Calculated properties

## CaCuFeP₂ (#119)
PBEsol results
remark: not the ground state
formation energy: -0.68 eV per atom

## Co₃Ge (#63), non-spin-polarized
PBEsol results
density of states within about 0.2 eV of the Fermi level: 2.125 states/eV per atom
energy relative to the ferromagnetic start: 104.0 meV per Co atom

## ZrFeCoIn (F-43m)
PBEsol results
volume: 14.7 Å³ per atom

## Hf₃TaSiGe (#39)
HSE03+SOC results
remark: doubtful: it includes the strain energy of another functional's geometry
energy relative to the C2 order: -2.341 meV/atom

## Hf3Br2Cl4 (P3m1)
GLLB-SC results
hole mass (harmonic mean over directions): 0.597 m_e

## Fe₃CoNi₄ (#123)
EAM (force field) results
shear modulus (Hill average): 59.30 GPa
Young's modulus (Hill average): 157.1 GPa
elastic constant C11: 269.6 GPa
elastic constant C12: 46.61 GPa
elastic constant C13: 131.7 GPa
elastic constant C33: 182.4 GPa

## indium(III) oxide (#12), lattice parameters set to Gd₂O₃ values
HSE06 results
theoretical band gap: 1.37 eV
measured: unstrained In2O3 (Ia-3): band gap 2.8 eV (indirect)

## Cd₅HgSTe₅ (#25)
M05 results
remark: doubtful: the result may have an error that comes from the set-up or the analysis
onset of strong absorption (10 per μm): 2.864 eV

## PbHg₂ZnTe₄ (#160)
SOGGA results
hole mass (harmonic mean over directions): 0.166 m_e

## NaCuBrI (P3m1), on the lattice of AgCuBrI
PBEsol results
lowest optical phonon at the zone centre (negative if imaginary): 14.25 cm⁻¹

## CaMgAuSi2 (I-4m2), on the lattice of SrMgAuSi2
PBEsol results
bulk modulus: 63 GPa

## Rh₃PtAl₄ (#166)
TM results
formation energy: -1.01 eV per atom